According to r2SCAN+D4, 8H-SiC (at 4 GPa) has a static ε$_r$ of 9.8. Measurements on SiC (6H) at ambient pressure find a static permittivity of 10.2 (20 K, at 1-100 kHz).
At the HSE06 level, TiBaF$_6$ [R$\bar{3}$m, no. 166] (+2.4% uniaxial strain along [11-20]) shows a calculated min. direct gap of 6.845 eV.